Simulation summary

According to r2SCAN-D4//ωB97X-D3(BJ), the gas-phase dissociative ionization e⁻ + ZnF → Zn + F⁺ + 2 e⁻ (remark: not checked against measurements) has a thermochemical threshold energy at 0 K of 20.64 eV. According to r2SCAN ΔSCF on r2SCAN+rVV10 geometries, a Cl atom (bonded to In) of intact adsorbed InCl3 on p(2×2) asymmetric-dimer reconstruction of clean Si(100) (at a coverage of 0.85/nm²) (remark: its lab check passed, but had no case like this; partly dissociated, with a bond stretched by over 18%; at best metastable, as a reacted form is lower; a charge-transfer final state, so the main line may lie higher) has a core-level Cl 2p3/2 binding energy (from the vacuum level of the adsorbate-free surface, calibrated to one measured line) of 202.90 eV. According to scalar-relativistic CCSD(T), a single gas-phase pair of neutral Ag and Pt atoms (lowest-lying state found, measured from the free-atom dissociation limit) (remark: not checked against measurements; lacks spin-orbit coupling, which matters here) has an interaction energy (1.8 Å apart) of 6.188 eV, an interaction energy (2 Å apart) of 0.896 eV, an interaction energy (2.2 Å apart) of -1.232 eV and an interaction energy (2.4 Å apart) of -2.047 eV. According to rev-vdW-DF2//r2SCAN+rVV10, the reaction O-Hf(C5H5)(NMe2)2* + HCOOH → O-Hf(C5H5)(NMe2)(O2CH)* + HNMe2 (co-reactant's ligand exchange; following O-H* + HfCp(NMe2)3 → O-Hf(C5H5)(NMe2)2* + HNMe2; the grafted Hf is bonded to one O of the surface) on silanol-terminated SiO2(101) in the α-cristobalite structure, α_OH = 4.9 OH/nm² (single silanols only) (1.63 nm² surface cell) (remark: r2SCAN+rVV10 missed its lab check on barriers) has an activation barrier (from the adsorbed state) of 0.08 eV, a transition-state energy (relative to the separated reactants) of -0.29 eV, a reverse barrier (from the adsorbed products) of 0.95 eV and an overall barrier (largest rise from any state to a later one, desorption included) of 0.49 eV. According to HSE06 on r2SCAN+rVV10 geometries, wurtzite GaN with 41.7% Sc on the cation sublattice (zero stress, single Ga28Sc20N48 SQS, homogeneous polarization switching via the nonpolar h-BN-like phase) (remark: not checked against measurements) has a switching barrier of 145.5 meV per formula unit. At the r2SCAN+rVV10 level, TiO2 in the rutile structure with Al on 2 of the Ti sites and 1 O site left vacant in 8 formula units (lowest-energy configuration found, (101) film under +2% biaxial strain, space group P1, ideal rutile axes) (remark: not checked against measurements; undoped rutile TiO2 comes out much too soft; includes local shifts around the defects) shows a mean polar displacement of Ti along a of 0.053 Å, a mean polar displacement of Ti along b of 0.051 Å and a mean polar displacement of Ti along c of 0.043 Å. According to RPBE, interstitial O at the metastable form of the coincidence interface of C54 TiSi2(001) with N-terminated TiN(111) (one solute atom per 1.38 nm², matched at 7:19 surface cells, rotated by 4.2°, TiN strained by -3.1% and -3.6%, with a the shortest axis and c the longest) (remark: the same calculation in r2SCAN missed its lab check; an idealized interface, with no sites tried inside the TiN; the clean interface may be only metastable; the fracture surfaces are metastable; the host has moments that may be an artifact; the conductor would break within itself first) has a Rice-Wang change in the work of separation per solute atom (negative if embrittling) (solute on the TiSi2 fracture surface) of -2.38 eV. At the DFT (PBEsol) level, Pd5SnP (P4/mmm) (r2SCAN structure) shows a product ρλ of resistivity and mean free path (constant mean free path, along a) of 15.3 ×10⁻¹⁶ Ω m², a product ρλ of resistivity and mean free path (constant mean free path, along c) of 14.0 ×10⁻¹⁶ Ω m² and a product ρλ of resistivity and mean free path (constant mean free path, from the conductivity's mean over directions) of 14.9 ×10⁻¹⁶ Ω m². According to HSE06 on r2SCAN geometries, an H atom (neighbours In at 2.05 Å (which has 4 O), In at 2.06 Å (4 O), In at 2.32 Å (5 O); nearest O at 2.62 and 2.62 Å) at an O vacancy holding two H (charge 0; as two H on metals; the missing O was bonded to 4 In; nearest metals In at 2.2 Å, In at 2.2 Å, In at 2.2 Å, In at 2.3 Å and In at 3.7 Å) in amorphous indium gallium zinc oxide with an atomic ratio of In:Ga:Zn = 4:1:1 (remark: such values missed their lab check, which had only other elements; a learned potential made the glass; includes a lasting rearrangement of the glass) has a quadrupole coupling C_Q of ²H of 0.027 MHz and a field-gradient asymmetry η of 0.56. At the LAK on r2SCAN geometries level, an In atom (bonded to 6 O; 2.67 Å from the defect) at interstitial H (charge -1; as a hydroxyl; nearest metals Zn at 2.6 Å, In at 2.7 Å, In at 2.7 Å, In at 2.7 Å and In at 2.9 Å) in a-InGaZnO4 (cooling rate 270 K/ps) (remark: such values missed their lab check, which had only other elements; a learned potential made the glass; it may ionize in a larger cell; metals trap two of the electrons, and in HSE06 such forms are almost never as stable as charge +1) shows a quadrupole coupling C_Q of ¹¹⁵In of 268 MHz. According to r2SCAN meta-GGA, an O atom (bonded to 1 In and 3 Zn; 3.24 Å from the defect) at an O vacancy (charge +2; the missing O was bonded to 3 In; nearest metals In at 2.2 Å, In at 2.4 Å, In at 2.6 Å, In at 3.2 Å and Zn at 3.3 Å) in amorphous indium-zinc oxide (2:1 In:Zn) (remark: not checked against measurements; a learned potential made the glass; without the cell's charged background, about 0.2 eV higher per unit of positive charge; with the core hole its sign may differ) has an initial-state O 1s binding-energy shift (relative to its element's mean in the defect-free film) of 0.35 eV and an initial-state O 1s binding-energy shift (relative to the same atom without the defect) of 0.13 eV. According to r2SCAN+rVV10, the reaction SiCl4(g) → SiCl3* + Cl* (dissociative adsorption) at the two atoms of one dimer (bare Ge and bare Ge) on otherwise H-covered Si(001)-2×1 (2.36 nm² cell) has a zero-point correction to the activation barrier (from the adsorbed state) of -0.01 eV, a zero-point correction to the transition-state energy (relative to the separated reactants) of 0.00 eV, a zero-point correction to the adsorption energy before reaction of 0.01 eV and a zero-point correction to the reaction energy (from the separated reactants to the product) of 0.02 eV. According to rev-vdW-DF2, the reaction CH3CH2CH2* → CH3CH2CH* + H* on Si-terminated Mo3Si(110) (remark: this method missed its lab check) has an activation barrier from the adsorbed reactant of 0.89 eV. According to r2SCAN meta-GGA, Σ3 (11-1)/(-1-15)[1-10] asymmetric tilt grain boundary in fcc Au (remark: not checked against measurements) has a work of cleaving the perfect crystal on the boundary's planes of 1.98 J/m². According to HSE06 on r2SCAN+rVV10 geometries, a polar o-phase (Pca21) HfO2 (100) film with 6 layers of metal ions and vacuum on both sides (polar axis ∥ c, double-sided H2O adsorption at 2 per 25 Å² per face) (remark: not checked against measurements; sensitive to the arrangement of H; the k-mesh can miss a band edge) has an ionisation energy (mean of both faces) of 7.08 eV, an electron affinity (mean of both faces) of 0.82 eV and a theoretical band gap (counting any surface states) of 6.2 eV. At the ωB97X-D3(BJ) level, gaseous AlMe3⁻ (doublet, anion of: trimethylaluminium (TMA)) (remark: the ion is at best metastable) shows a Hirshfeld charge on the Al atom of 0.06 e, a Hirshfeld charge on each methyl ligand of -0.35 e, a Hirshfeld spin population on the Al atom of 0.76 and a Hirshfeld spin population on each methyl ligand of 0.08. According to RPBE, orthorhombic Si2Ti (Fddd) (structure type C54, axis convention c > a > b, tensile axis [100], other σ_ij = 0) (remark: the same calculation in r2SCAN missed its lab check) has an ideal tensile strength (first peak of the true stress) of 19.3 GPa. According to RPBE at r2SCAN's lattice, titanium substituting for silicon adjacent to interstitial oxygen in 4H-CSi (P63mc) (4H polytype, charge state -2, point group Cs) has a mean distance from O to 3 Si neighbours (for the defect's O) of 1.802 Å. At the r2SCAN meta-GGA level, an O vacancy holding one H (charge 0; as H on metal; the missing O was bonded to 1 In and 2 Ga; nearest metals In at 1.6 Å, Ga at 2.0 Å, Ga at 2.7 Å, Ga at 3.5 Å and In at 3.7 Å) in amorphous indium-gallium oxide (1:1 In:Ga) (remark: not checked against measurements; a learned potential made the glass; this form is never the stable one in HSE06) shows a standard deviation of the whole ESR pattern from In, Ga and H hyperfine splittings of 500.7 mT, a standard deviation of the whole ESR pattern from In, Ga and H hyperfine splittings (without the nucleus that adds most) of 10.4 mT and a participation ratio of the spin (as a share of a cell of about 180 atoms) of 0.029. According to TASK, V_O near the a-SiO2/a-InGaZnO4 interface (site with 1 Ga, 1 In and 1 Si neighbors in amorphous InGaZnO4, 0.8 Å away from interface 1) (remark: one site in one model; a metastable level in HSE06; the glass itself may hold the carrier; the same calculation in HSE06 missed its lab check) has a transition level above valence band of amorphous InGaZnO4 (+1/0) of 1.60 eV. According to DFT-LDA, layered hexagonal (held flat) Al0.67Sc0.33N with La on 8.33% of the cation sites (clamped to the wurtzite phase's (0001) plane at +2% biaxial strain, one quasi-random Al28Sc16La4N48 cell) (remark: not checked against measurements) has a lattice constant a of 3.374 Å and a lattice constant c of 4.502 Å. At the PW6B95-D3(BJ)//ωB97X-D3(BJ) level, the reactant complex of the gas-phase ligand exchange Ru(dmpd)2 + AlH3 → RuH(dmpd) + AlH2(dmpd) (singlet; dmpd: 2,4-dimethylpentadienyl) (remark: not checked against measurements) shows an enthalpy at 298 K relative to the separated reactants of -62.3 kJ/mol. At the rev-vdW-DF2 level, COOH on Ru(0001) precovered with 1.3 ethylbenzene molecules per nm² (1.59 nm² cell, PhEt: ethylbenzene) (remark: this method missed its lab check on clean surfaces; the clean surface's cell may differ in width) shows a change in adsorption energy from the clean surface (positive if weaker) of -0.28 eV. At the ωB97M-V//ωB97X-D3(BJ) level, the gas-phase dissociative ionization e⁻ + ZnCpMe → ZnMe⁺ + Cp + 2 e⁻ (remark: not checked against measurements) shows a thermochemical threshold energy at 0 K of 10.34 eV. At the ωB97M(2)//PBE0-D3(BJ) level, the gas-phase reaction GeCl2(CO) → GeCl2 + CO (remark: not checked against measurements; a ligand is only loosely held) shows a bond dissociation enthalpy at 298 K of 9.3 kJ/mol. At the ωB97X-D3(BJ) level, gaseous SeO(OH)2⁻ (doublet, in loosely held pieces, anion of: dihydroxooxoselenium) shows a zero-point energy of 0.822 eV, a lowest harmonic wavenumber of 58 cm-1 and a highest harmonic wavenumber of 3690 cm-1. According to r2SCAN + Boltzmann transport with a constant relaxation time, TaNiGe (Pnma) (r2SCAN structure, axes b < a < c) (remark: this method missed its lab check on Hall coefficients for a constant mean free path; a component's sign depends on the scattering that is assumed) has an ordinary weak-field Hall coefficient at 295 K (negative if electron-like) (field along a) of 3.35 ×10⁻¹⁰ m³/C, an ordinary weak-field Hall coefficient at 295 K (negative if electron-like) (field along b) of 1.99 ×10⁻¹⁰ m³/C, an ordinary weak-field Hall coefficient at 295 K (negative if electron-like) (field along c) of -0.574 ×10⁻¹⁰ m³/C and an ordinary weak-field Hall coefficient at 295 K (negative if electron-like) (averaged over directions) of 1.59 ×10⁻¹⁰ m³/C. At the PBE0-D3(BJ)//ωB97X-D3(BJ) level, the gas-phase DEA reaction IrH2Cl2 + e⁻ → IrHCl2 + H⁻ (remark: not checked against measurements) shows a thermochemical threshold energy at 0 K of 2.10 eV. According to HSE06 ΔSCF on r2SCAN+rVV10 geometries, a Br atom (bonded to Hf; one of 4 alike) of intact adsorbed HfBr4 on amorphous Si3N4 (NH2: 4.3 nm⁻², NH: 4.3 nm⁻²) (at a coverage of 0.86/nm²) (remark: not checked against measurements; one small patch, and a learned potential made the glass; the surface is metastable, as it has a lower form; at best metastable, as a reacted form is lower) has a core-level Br 3d5/2 binding-energy shift (relative to Br bonded to Hf in gaseous HfBr4) of -3.56 eV. According to ωB97M-V//ωB97X-D3(BJ), gaseous MoO2(acac) (name: (acetylacetonato)dioxomolybdenum) (remark: not checked against measurements) has a vertical ionization energy of 7.79 eV, an adiabatic ionization energy of 7.26 eV and a vertical electron affinity of 0.99 eV. According to r2SCAN+rVV10, SiMe3(NMe2) adsorbed on bare In0.5Ga0.5As(110) (coverage 0.69 per nm², intact) (remark: the alloy is an ordered stand-in) has a shortest bond from adsorbate N to surface In of 2.40 Å, a largest change in Si-N bond length on adsorption of 0.081 Å, a largest change in C-N bond length on adsorption of 0.031 Å and a largest change in Si-C bond length on adsorption of -0.011 Å. At the RPBE level, interstitial nitrogen in orthorhombic LuSi (Cmcm) (remark: not checked against measurements) shows a formation energy relative to that of N's most stable site (extreme Lu-rich limit, where a native defect costs no energy) of 0.72 eV, a formation energy relative to that of N's most stable site (extreme Si-rich limit, where a native defect costs no energy) of 0.00 eV and a formation energy relative to that of N's most stable site (chemical potentials midway between their two extremes) of 0.00 eV.